DFT results

| Formula | System | Functional | Remark | Result |
|---|---|---|---|---|
| amorphous In-Ga-Zn-O (In:Ga:Zn = 1:1:2) | Zn atom (bonded to 4 O and 1 H; to 4 O without the defect; 1.59 Å from the defect) at an O vacancy holding one H (charge +1; as H on metal; the missing O was bonded to 1 In, 1 Ga and 2 Zn; nearest metals Zn at 1.6 Å, In at 2.0 Å, Ga at 2.5 Å, Zn at 3.1 Å and Zn at 3.3 Å) | DFT (r2SCAN) | not checked against measurements; a learned potential made the glass; includes a lasting rearrangement of the glass; without the cell's charged background, about 0.2 eV higher per unit of positive charge; with the core hole its sign may differ | initial-state Zn 1s core-level shift (CLS) from the mean Zn binding energy in the defect-free film 0.12 eV; initial-state Zn 1s core-level shift (CLS) from the same atom's binding energy in the pristine structure 0.32 eV |
| HF/hydroxylated β-Ga2O3(010) (HF coverage 1.5 nm⁻², initial terminal OH 5.8 nm⁻², initial bridging OH 5.8 nm⁻²) | lateral cell area of 1.37 nm² | r2SCAN+rVV10 | - | number of back bonds broken in the simulation cell 0.0 |
| Mn_W with adjacent adsorbed H in monolayer 2H-WS2 without substrate | - | rev-vdW-DF2 | - | stable charge state at midgap Fermi level 0.00 e |
| the reaction NH2CH2CH2NH2* → NH2CH2CH2NH* + H* on Al/Ni-terminated NiAl(110) | - | optB88-vdW//rev-vdW-DF2 | the same calculation in rev-vdW-DF2 missed its lab check | ETS − EIS, with the adsorbed reactant as initial state 0.84 eV; ETS − E(gas-phase reactant) -0.73 eV |
| amorphous In-Zn oxide (In:Zn = 1:5) | O atom (bonded to 4 Zn; 3.37 Å from the defect) at an O vacancy (charge +2; the missing O was bonded to 4 Zn; nearest metals Zn at 1.9 Å, Zn at 2.0 Å, Zn at 2.1 Å, Zn at 2.5 Å and Zn at 2.9 Å) | DFT (r2SCAN) | such values missed their lab check; a learned potential made the glass | ¹⁷O QCC (C_Q) 2.78 MHz; quadrupolar asymmetry 0.61 |
| CH3COH* dissociation to CH3CO* + H* at the (111) surface of rhodium | - | rev-vdW-DF2 | this method missed its lab check | ETS − EIS, with the adsorbed reactant as initial state 0.46 eV |
| second intermediate in the aqueous cleavage of the Si-N bond of Si(OSi(OH)3)(OH)2-NHSiH3 (a cluster model of nitride with silica on it) by HF2⁻ | 3 further explicit waters, etchant at 1 mol/L, associative path; at this point: adduct | ωB97M-V/SMD//B3LYP-D4 | - | Wiberg bond order (WBO) of the silicon–nitrogen bond to the leaving group 0.40; net atomic charge of the silicon centre from intrinsic atomic orbitals 1.90 e; leaving N atom charge (IAO) -0.95 e; Wiberg bond index of the newly formed Si–F bond 0.48 |
| adsorbed CF2 on clean Cu2O(111) | associative (non-dissociative) adsorption at 0.81 nm⁻² | r2SCAN+rVV10 | at best metastable, as a reacted form is lower in r2SCAN+rVV10 | surface distortion energy 0.83 eV; molecular deformation energy on adsorption 0.04 eV; ΔE_int of the deformed adsorbate and slab -3.02 eV; nonlocal dispersion contribution to the adsorption energy -0.19 eV; adsorption ΔZPE 0.07 eV; highest harmonic wavenumber of the adsorbate 1128 cm^-1 |
| Br⁻ formation from gaseous CBrI2 by electron-induced ion-pair dissociation, leaving CI2⁺ | - | PBE0-D3(BJ)//ωB97X-D3(BJ) | not checked against measurements | thermodynamic threshold energy at 0 K 7.41 eV |
| bare Ru(0001) | reaction RuO4 → RuO3* + O* at a full inhibitor layer of hexafluoroacetylacetone (enol) (bound by Hhfac → C5HO2F6* + ½ H2; 2.5 per nm²), 1.57 nm² cell, gas at 10 Pa | transition-state theory on r2SCAN+rVV10 | not checked against measurements; from a constrained structure, not a true saddle; other bonds change too; the rate leaves out the wait in a deeper state, so may be far too fast; the top may be a constrained point on the way into the layer; with estimated vibrations | base-10 logarithm of the reverse rate coefficient in s⁻¹ at 250 °C -31.1 |
| Al-substituted rutile TiO2 (8-f.u. supercell, 2 Al_Ti, 1 oxygen vacancy) | most stable configuration found, (001)-oriented film, -2% in-plane biaxial strain, Cm symmetry | r2SCAN+rVV10 | not checked against measurements | strain energy relative to the unstrained cell 25.1 meV per formula unit; ⟨σ∥⟩ (tension positive) -6.9 GPa |
| cleavage of iodine from surface-bound WI4, with WI3 and I both staying adsorbed, on tetragonal WSi2(112) terminated by silicon | - | harmonic transition-state theory on optB88-vdW//rev-vdW-DF2 | the same calculation in rev-vdW-DF2 missed its lab check on barriers; the surface itself rearranges | log10 of the rate constant of the forward reaction in s⁻¹ at 200 °C 11.7; log10 of the rate constant of the forward reaction in s⁻¹ at 300 °C 11.8; log10 of the rate constant of the forward reaction in s⁻¹ at 400 °C 11.9; log₁₀(k_−1/s⁻¹), reverse step, per site with θ = 1 for each reacting adsorbate, T = 300 °C -3.0 |
| low-density amorphous structure of InGaZnO4 at 4.75 grams per cubic centimetre | Zn atom (bonded to 4 O at 1.92 to 2.04 Å), quenched structure 4, no defects | LAK on r2SCAN geometries | such values missed their lab check; a learned potential made the glass | ⁶⁷Zn quadrupole coupling constant (C_Q) 28.7 MHz |
| clean Si-Co-Si trilayer-terminated CoSi2(111) | C atom (in C8H21N2Si; bonded to N and 3 C; C-N 1.48 Å, C-C 1.52 to 1.53 Å) of reacted SiH2(NHtBu)2 (split into C8H21N2Si (on Co and Si) and H (on Co and Si)), surface concentration Γ = 0.91 nm⁻² | r2SCAN on r2SCAN+rVV10 geometries | other products may be lower | C Bader charge (ground state) 0.43 e |
| polar orthorhombic (space group No. 29) Hf0.5Zr0.5O2 co-substituted with Y (6.25% of cation sites) and Sc (6.25% of cation sites) plus compensating O-site vacancies (3.12% of O sites) | fully relaxed (zero stress), one Hf14Zr14Y2Sc2O62 SQS realization, single ferroelectric domain, Voigt axes 1 ∥ long lattice vector and 3 ∥ P counted from fluorite | r2SCAN+rVV10 | not checked against measurements; the polar phase is strongly distorted; functionals disagree widely | 33 component of the piezoelectric stress tensor e 0.95 C m⁻² |
| electron ionization of gaseous Se(CF3)Cl with neutral loss of SeCl to leave CF3⁺ and 2 free electrons | - | CCSD(T)//ωB97X-D3(BJ) | not checked against measurements | thermodynamic threshold energy at 0 K 11.56 eV |
| fluorosilicate glass (SiOF) with 7% F (modelled as Si36F8O68) | one Ar atom, at one cell's lowest site, centred 3.13 Å from the nearest atom of the undisturbed glass, closest contact Ar to O 3.19 Å | PBE0-D3(BJ) on r2SCAN+rVV10 geometries | not checked against measurements; the glass is a bond-switching model | binding energy of the dissolved species in the host (free gas as zero, negative if bound) -0.21 eV |
| non-crystalline In-Zn oxide of metal composition In:Zn = 2:1 | In atom (bonded to 6 O; 2.95 Å from the defect) at interstitial H (charge -1; as a hydroxyl; nearest metals In at 2.5 Å, Zn at 2.6 Å, In at 2.7 Å, In at 2.9 Å and In at 2.9 Å) | DFT (r2SCAN) | such values missed their lab check, which had only other elements; a learned potential made the glass; it may ionize in a larger cell; metals trap two of the electrons, and in HSE06 such forms are almost never as stable as charge +1; includes a lasting rearrangement of the glass; the sign means little, as η is near 1 | ¹¹⁵In nuclear quadrupole coupling constant (C_Q) 153 MHz; quadrupolar asymmetry 0.95 |
| gaseous C6HF5 | name: pentafluorobenzene | ωB97M-V//ωB97X-D3(BJ) | - | C 2p character of the excess-electron orbital in the relaxed anion 69 %; F 2p character of the excess-electron orbital in the relaxed anion 12 %; C 2s character of the excess-electron orbital in the relaxed anion 10 %; fraction of the relaxed anion's excess-electron orbital outside the occupied free-atom shells 8 %; RMS orbital radius of the additional electron in the relaxed negative ion 2.1 Å |
| Σ53 (6-41)[11-2] symmetric tilt grain boundary in CsCl-type RuAl | - | r2SCAN + Landauer transport | this method missed its lab check on pure metals' clean boundaries | RA product 1.18 fΩ m²; mean electron reflectivity 61.6 %; area-normalized Landauer conductance 0.5217 ×10¹⁵ S/m² |
| ZrSiO4 in the amorphous state | reaction Si-O + H2O → Si-OH + H-O of one molecule with one Si-O bond, for cleavage of one 1.62 Å bond chosen for its low final-state energy, with attack on Si bound to 4 O and the leaving O bridging 1 Si and 2 Zr at 90° and 171° to the cleaved bond | transition-state theory on r2SCAN+rVV10 | not checked against measurements; a learned potential made the glass; other bonds change too; includes the molecule's move from another atom, where it may react more easily; the attacked bond doesn't fully break; a higher saddle may lie on the way; no tunnelling or back reaction | lg A at 25 °C (prefactor A in s⁻¹, incl. ZPVE contribution) 13.6; lg A at 400 °C (prefactor A in s⁻¹, incl. ZPVE contribution) 13.3; lg A at 900 °C (prefactor A in s⁻¹, incl. ZPVE contribution) 13.2 |
| wurtzite Al0.75Sc0.25N containing 2.08 at.% lutetium relative to total cations | zero external stress, random alloy modelled by one Al35Sc12LuN48 SQS | r2SCAN+rVV10 | - | ε⊥^S (static, E ⊥ c) 9.14; c-axis static dielectric constant, strain-clamped 12.11 |
| 6.25 cat.% Mo-doped tetragonal ZrO2 (P42/nmc) with compensating vacancies on 3.12% of cation sites | zero external stress, random alloy modelled by one Zr29Mo2O64 SQS | r2SCAN+rVV10 | the tetragonal cell is distorted, and is tetragonal only on average | Born effective charge Z* of Mo (average) 6.18 e; Born effective charge Z* of Zr (average) 5.46 e; Born effective charge Z* of O (average) -2.67 e |
| O vacancy occupied by two H in amorphous In-Ga-Zn oxide with In:Ga:Zn = 2:1:2 | averaged across sites | hybrid DFT (HSE06) | a learned potential made the glass; not checked against measurements; the RPA puts such levels lower in energy | (0/+2) thermodynamic transition level below the conduction band edge -0.76 eV; (+2/0) charge transition level below the conduction band minimum, after any downhill hop in each charge state -0.62 eV |